Simulation summary

compound & functional & work of adhesion W$_{ad}$ on Ni(111) (r2SCAN) [J m⁻²] \\
\hline
Ti$_{2}$AlN MAX phase & DFT (r2SCAN) & 4.88 \\